Simulation summary

PBE gives GaAl3PAs3 [R3m, rhombohedral] a theoretical smallest direct gap of 1.261 eV.
PBE0@PBE predicts that Zn4Sn2SiGeN8 [P1, triclinic] ((001)-plane biaxial strain: -3%) has a theoretical smallest direct gap of 3.250 eV.
HSEsol gives YScInN3 [P3m1, trigonal] (+2.4% [11-20]/[0001] shear strain) a theoretical smallest direct gap of 3.122 eV.
HSE06@PBE predicts that GeSi2O6 [C2, monoclinic] ((001)-plane biaxial strain: -2%) has a theoretical smallest direct gap of 6.720 eV.
HSE06 predicts that BaPbTi2O6 [Pmm2] (-0.8% biaxial strain in the (010) plane) has a theoretical smallest direct gap of 3.386 eV.
HSE06@PBE predicts that SiC [Amm2] (+2% biaxial strain in the (001) plane) has a theoretical smallest direct gap of 1.062 eV. Measurements on unstrained SiC (cubic, F-43m) find a smallest direct gap of 6.0 eV (300 K).
HSEsol predicts that LiBGeO4 [I-4, tetragonal] has a theoretical smallest direct gap of 6.988 eV.
PBEsol gives cubic barium titanium oxide [Pm-3m, cubic] a theoretical smallest direct gap of 1.886 eV. Experimentally, it has a band gap of 3.41 eV (thermal gap from high-temperature equilibrium conductivity (above 600 C), conductivity minimum vs PO2).
HSE06 predicts that Sc2GaAl2Sb5 [Imm2] has a theoretical smallest direct gap of 1.298 eV.
LDA predicts that TiSnSi2O8 [P-4m2, tetragonal] (lattice fixed to that of SnSi2GeO8) has a theoretical smallest direct gap of 4.241 eV.
PBEsol gives SnGeO4 [Cmmm] (+3% uniaxial strain along [001]) a theoretical smallest direct gap of 0.761 eV.
GW (G₀W₀@PBEsol) predicts that HfGeO4 (hafnium germanate) [P4/nbm, tetragonal] has a theoretical smallest direct gap of 6.006 eV.